* ZrSeTe (P-6m2, hexagonal), As<sub>Se</sub>, 1 out of 8: LDA ΔE<sub>sub</sub> 1.31 eV
* iridium sulfide (IrS<sub>2</sub>) (Pnma, orthorhombic), As<sub>S</sub> (site 4 of 4), 1 out of 32: PBEsol ΔE<sub>sub</sub> 0.94 eV
* trirutile Fe<sub>2</sub>TeO<sub>6</sub>, Nb<sub>Te</sub>, 1 out of 4: PBE (remark: not the ground state) ΔE<sub>sub</sub> -5.87 eV
* Ag-Al compound AgAl<sub>6</sub> (C2/m, monoclinic), Zn<sub>Ag</sub>, 1 out of 4: PBEsol (remark: doubtful) ΔE<sub>sub</sub> 0.06 eV